Computed values

compound & symmetry & system & theory & remark & result \\
\hline
hexagonal lanthanum(III) oxide & - & interstitial molybdenum & DD-RSH-CAM & - & distance from the Mo atom to its nearest neighbour, O (charge +6) 1.88 Å; distance from the Mo atom to its nearest neighbour, O (charge +5) 1.88 Å; distance from the Mo atom to its nearest neighbour, O (charge +4) 2.05 Å; distance from the Mo atom to its nearest neighbour, O (charge +3) 2.13 Å; distance from the Mo atom to its nearest neighbour, O (charge +1) 2.26 Å; distance from the Mo atom to its nearest neighbour, O (charge 0) 2.29 Å \\
otherwise hydrogen-covered silicon (001)-(2×1) surface & - & reaction SiCl4(g) → SiCl3* + Cl* (dissociative adsorption) at the two atoms of one dimer (bare Ge and bare Ge), 2.36 nm² surface cell & r2SCAN+rVV10 & this method missed its lab check on barriers & activation barrier (from the adsorbed state) 0.53 eV; transition-state energy (relative to the separated reactants) 0.11 eV; reverse barrier 1.94 eV; overall barrier (largest rise from any state to a later one) 0.53 eV \\
the reaction CCHCCHCHCHCO* → CHCHCHCCHC* + CO* on Rh(111) & - & - & optB88-vdW//rev-vdW-DF2 & not checked against measurements & reaction energy (each species adsorbed separately) -0.41 eV \\
low-cristobalite SiO2(101) with 4.9 single silanol groups per square nanometre & - & reaction O-MoCl4* + N2H4 → O-MoCl3(NHNH2)* + HCl (co-reactant's ligand exchange; following O-H* + MoCl5 → O-MoCl4* + HCl; the grafted Mo is bonded to one O of the surface), 1.63 nm² surface cell & rev-vdW-DF2//r2SCAN+rVV10 & r2SCAN+rVV10 missed its lab check on barriers; a lower path may exist & activation barrier (from the adsorbed state) 1.32 eV; transition-state energy (relative to the separated reactants) -0.34 eV; reverse barrier (from the adsorbed products) 0.47 eV \\
I-adsorbed Ag(111) (θ = 3.5 I/nm², initially adsorbate-free surface) & - & reaction I(g) → I(surface), 0.86 nm² surface cell & RPBE//r2SCAN+rVV10 & r2SCAN+rVV10 missed its lab check & mean reaction energy (from zero up to this coverage) -2.01 eV \\
bare monoclinic ZrO2(-111) & - & C atom (bonded to H and 2 C; one of 3 alike) of intact adsorbed pyridine, coverage 0.75 per nm² & r2SCAN+rVV10 & - & bond length C-H 1.08 Å; shortest bond length C-C 1.38 Å; longest bond length C-C 1.39 Å; height above the adsorbate-free surface's top heavy atom 3.1 Å \\
diamond cubic elemental silicon & Fd-3m, No. 227 & diffusion of interstitial chromium, path: the lowest for long-range travel, charge +1 & GGA-PBEsol & - & migration barrier 0.81 eV \\
monoclinic hafnium dioxide & P2_1/c, No. 14 & complex of a vacant oxygen site and a vacant oxygen site, charge -2, on the O site with 4 Hf at 2.14 to 2.25 Å, atom: Hf with 5 O at 2.07 to 2.33 Å, 2.0 Å from the defect & HSE06 ΔSCF on r2SCAN geometries & such values missed their lab check, which had only other elements; the ground state's spin is unsure; the frozen core may make Hf's shifts 10 to 20% too large & core-level Hf 4f binding-energy shift (relative to the perfect crystal) -2.56 eV \\
gaseous SnPhCl3⁺ & - & doublet, cation of: trichloro(phenyl)tin & ωB97X-D3(BJ) & - & Sn-C distance (center to ligand) 2.140 Å; Sn-Cl distance (center to ligand) 2.271 Å; smallest C-Sn-Cl angle 106 degrees; largest C-Sn-Cl angle 108 degrees; smallest Cl-Sn-Cl angle 110 degrees; largest Cl-Sn-Cl angle 114 degrees \\
free-standing wurtzite (P6_3mc) ZnO(11-20) slab with 10 cation layers & - & after adsorption of 3 H2O per 29 Å² on each of the two surfaces & r2SCAN+rVV10 & not checked against measurements & mean cation Bader charge in cation layer 1 (counted from the surface, mean of both faces) 1.30 e; mean cation Bader charge in cation layer 2 (counted from the surface, mean of both faces) 1.27 e; mean cation Bader charge in cation layer 3 (counted from the surface, mean of both faces) 1.27 e; mean cation Bader charge in cation layer 4 (counted from the surface, mean of both faces) 1.27 e; mean cation Bader charge in cation layer 5 (counted from the surface, mean of both faces) 1.27 e \\
amorphous In-Ga-Zn-O (In:Ga:Zn = 1:3:6) & - & O atom (bonded to 2 In and 2 Zn; 2.95 Å from the defect) at interstitial H (charge -1; as H on metal; nearest metals Zn at 1.7 Å, Zn at 1.7 Å, Ga at 2.6 Å, Zn at 2.7 Å and Ga at 3.0 Å) & r²SCAN & such values missed their lab check; a learned potential made the glass; usually not the lowest form at this charge & quadrupole coupling C_Q of ¹⁷O 2.59 MHz; field-gradient asymmetry η 0.54 \\
CH3C(C)CHC(C)CH3* → CH3C(C)CH* + CH3CC* on Ru(0001) precovered with 9.8 O atoms/nm² & - & surface cell area 1.02 nm² & harmonic transition-state theory on rev-vdW-DF2 & this method missed its lab check on clean surfaces' barriers; the barrier may be too high, as the path starts above the reactants' lowest state & log10 of the forward rate constant in s⁻¹ (200 °C) -14.6; log10 of the forward rate constant in s⁻¹ (300 °C) -9.8; log10 of the forward rate constant in s⁻¹ (400 °C) -6.5; log10 of the backward rate constant in s⁻¹ (300 °C, per site at unit coverages) -0.2 \\
carbon dangling bond (three silicon neighbors) with added fluorine near the interface between SiO2 and the (11-20) face of 4H-SiC & - & interface 1, depth 0.9 Å on the 4H-SiC side & r²SCAN & one site in one model; the site was built around H, so may be tight; a lower structure may be missing; not checked against measurements & binding energy (positive if bound) relative to interstitial F 5.7 Å into the 4H-SiC (Fermi level at the VBM of 4H-SiC) 3.95 eV; binding energy (positive if bound) relative to interstitial F 5.7 Å into the 4H-SiC (Fermi level at mid-gap of 4H-SiC) 3.72 eV; binding energy (positive if bound) relative to interstitial F 5.7 Å into the 4H-SiC (Fermi level at the CBM of 4H-SiC) 1.31 eV \\
outward N diffusion at W(110) & - & adsorbate density 5.3 N nm⁻² (3/cell), subsurface-to-surface path of the weakest-bound atom between its lowest-energy sites, initial depth up to 2.15 Å, remaining adsorbates on the surface & rev-vdW-DF2 + harmonic transition-state theory & not checked against measurements & log10 of the rate constant in s⁻¹ (200 °C) 3.5; log10 of the rate constant in s⁻¹ (300 °C) 5.2; log10 of the rate constant in s⁻¹ (400 °C) 6.3 \\
*CH2 → *CH + *H on the Al/Sc-terminated Al3Sc(111) facet & - & - & harmonic transition-state theory on RPBE//rev-vdW-DF2 & - & log10 of the forward rate constant in s⁻¹ (200 °C) 0.6; log10 of the forward rate constant in s⁻¹ (300 °C) 2.8; log10 of the forward rate constant in s⁻¹ (400 °C) 4.4; log10 of the backward rate constant in s⁻¹ (300 °C, per site at unit coverages) 6.6 \\
reaction Al(CH3)2(Cp)* → Al(CH3)2* + (Cp)* on Al/Ir-terminated IrAl(110) & - & - & harmonic transition-state theory on optB88-vdW//rev-vdW-DF2 & the same calculation in rev-vdW-DF2 missed its lab check on barriers & log10 of the forward rate constant in s⁻¹ (200 °C) 8.3; log10 of the forward rate constant in s⁻¹ (300 °C) 9.3; log10 of the forward rate constant in s⁻¹ (400 °C) 9.9; log10 of the backward rate constant in s⁻¹ (300 °C, per site at unit coverages) 9.3; log10 of the reaction probability per collision from the gas (300 °C) 0.0 \\
amorphous InGaZnO4 (a-InGaZnO4) & - & 24 Zn atoms, pristine structure from quench run 3 & r2SCAN with semicore states & such values missed their lab check; a learned potential made the glass & mean size of the quadrupole coupling C_Q of ⁶⁷Zn (over all) 22.4 MHz; mean size of the quadrupole coupling C_Q of ⁶⁷Zn (over the 14 bonded to 4 O) 20.0 MHz; mean size of the quadrupole coupling C_Q of ⁶⁷Zn (over the 9 bonded to 5 O) 22.8 MHz \\
gas-phase dissociative ionization e⁻ + SiH2Me → SiH2 + CH3⁺ + 2 e⁻ & - & - & CCSD(T)//ωB97X-D3(BJ) & not checked against measurements & thermochemical threshold energy at 0 K 12.53 eV \\
gaseous CH2SO2OH & - & - & ωB97M-V//ωB97X-D3(BJ) & not checked against measurements; DFT may falsely share the charge between the ion's pieces & adiabatic ionization energy (the cation is in loosely held pieces) 6.67 eV \\
anatase-type TiO2 with Ti-site co-doping by 1 Pb and 2 Ta per 8 formula units & - & stress-free P2 structure, lowest-energy arrangement identified, parent anatase axes, a ≤ b & GGA-PBEsol & not checked against measurements; functionals disagree on how polar it is; includes local shifts around the defects & mean polar displacement of Ti along a 0.010 Å; mean polar displacement of Ti along b 0.010 Å; mean polar displacement of Ti along c 0.000 Å; ionic polarization from formal charges 4.8 μC/cm² \\
4H-polytype SiC, (000-1) surface with bilayer steps, remaining dangling bonds terminated by H & - & reaction CH3* → CH2* + H* (decomposition of an adsorbed fragment; the group's H moves to a surface Si atom that is two bonds from its site) at two neighbouring atoms of a step's edge (Si-CH3 and bare Si), 2.62 nm² surface cell & RPBE//r2SCAN+rVV10 & r2SCAN+rVV10 missed its lab check on barriers & activation barrier 1.41 eV; reverse barrier 0.80 eV \\
an O vacancy near the interface of amorphous HfO2 on amorphous InGaZnO4 & - & 5.2 Å into the amorphous InGaZnO4 from interface 2, at a site bonded to 1 Ga + 2 In & HSE & one site in one model & net spin moment (charge state +1) 1 μB; shortest distance across the vacancy, Ga-In (charge state +1) 3.15 Å; largest Hirshfeld spin of one atom, on In (charge state +1) 0.36 μB \\
w-aluminium nitride & - & complex of carbon on the nitrogen site and a vacant nitrogen site, charge +1, spin 1/2, about Cs symmetry, nucleus: Al with 4 N at 1.87 to 1.91 Å, 2.98 Å from the atom with the most spin, mean of 2 alike & HSE & the sign means little, as η is near 1 & quadrupole coupling eQVzz/h of ²⁷Al -3.04 MHz; field-gradient asymmetry η 0.93 \\
gas-phase ligand exchange Pt(CH3)3Cp + SiH2Cl2 → Pt(CH3)2CpCl + SiH2ClCH3 & - & - & PBE0-D3(BJ)//ωB97X-D3(BJ) & not checked against measurements; part of the path wasn't followed, so the barrier may be higher & activation enthalpy at 298 K (from separated reactants, singlet path) 162.9 kJ/mol \\
antiparallel bilayer of WS2 on MoS2 sliding from AbA BaB to AbA CbC stacking & - & sites labeled bottom to top, uppercase for anions and lowercase for cations, strained to the same lattice parameter & optB86b-vdW & not checked against measurements; sensitive to the choice of valence shells & interlayer binding energy (in AbA BaB stacking) 25.12 meV/Å²; sliding barrier (out of AbA BaB stacking) 21.91 meV per unit cell; sliding barrier per area (out of AbA BaB stacking) 2.526 meV/Å²; sliding barrier (out of AbA CbC stacking) 5.24 meV per unit cell; peak interlayer shear stress (out of AbA BaB stacking) 570 MPa \\
L12 TiRh3 & - & - & RPBE + Boltzmann transport & the same calculation in r2SCAN missed its lab check & electron mean free path at 295 K, as ρλ over the phonon-limited resistivity 5.17 nm; current-weighted electron mean free path at 295 K 6.32 nm \\
perovskite (BaTiO3)_8 cell with 1 Ba missing and Ta occupying 2 of the Ti positions & - & zero-stress geometry with Cm symmetry, lowest-energy atomic arrangement found, axes chosen so that apc ≤ bpc ≤ cpc & r2SCAN+rVV10 & not checked against measurements & lattice constant a 3.995 Å; lattice constant b 3.995 Å; lattice constant c 4.025 Å; volume per formula unit 64.25 Å³; mean bond angle at the anions that join octahedra 173.4 degrees; largest deviation of a cell angle from 90° 0.2 degrees \\
Cr3Si-type Mo3Al & - & Fuchs–Sondheimer p = 0, no grain-boundary scattering, averaged over orientations & RPBE + a Boltzmann size-effect model & not checked against measurements; its bulk resistivity comes from a calculation that missed its lab check & thin-film resistivity at 295 K (5 nm thick) 37.3 μΩ cm; thin-film resistivity at 295 K (10 nm thick) 30.0 μΩ cm; thin-film resistivity at 295 K (20 nm thick) 26.4 μΩ cm; thin-film resistivity at 295 K (50 nm thick) 24.4 μΩ cm \\
ordered Hf0.5Zr0.5O2 & P-1, No. 2 & carbon on the zirconium site, alloy with ordered site occupancies & G₀W₀@r2SCAN + r2SCAN relaxation energies & a charge may not be stable; the carriers may be the host's own; the host's gap may be too narrow; the carriers probably lie mostly on the host's atoms; not converged with the cell's size; not checked against measurements & transition level above valence band (+4/+3) 0.50 eV \\
an isolated pair of neutral Nb and Pt atoms & - & lowest electronic state found & scalar-relativistic r2SCAN & - & highest occupied orbital energy (1.4 Å apart) -3.52 eV; highest occupied orbital energy (1.5 Å apart) -3.65 eV; highest occupied orbital energy (1.6 Å apart) -3.75 eV; highest occupied orbital energy (1.8 Å apart) -3.93 eV; highest occupied orbital energy (2 Å apart) -4.11 eV \\
the gas-phase ligand exchange TiCpCl3 + Si2H6 → TiHCpCl2 + SiH3SiH2Cl & - & - & PBE0-D3(BJ)//ωB97X-D3(BJ) & not checked against measurements & activation enthalpy at 298 K (from separated reactants, singlet path) 93.1 kJ/mol \\
Hf0.5Zr0.5O2/SiO2 (IL)/Si(001) & - & O atom (bonded to 1 Hf at 2.02 Å and 2 Zr at 2.16 to 2.23 Å; 1.9 Å into the amorphous Hf0.5Zr0.5O2 from the SiO2/Hf0.5Zr0.5O2 interface nearest the channel's lower face) in a stack & HSE06 ΔSCF & atoms' shifts narrowly missed their lab check; one small model of the interface; includes this model's interface dipole & core-level O 1s binding-energy shift (relative to the mean line inside the amorphous SiO2 on the channel's upper face) -1.79 eV \\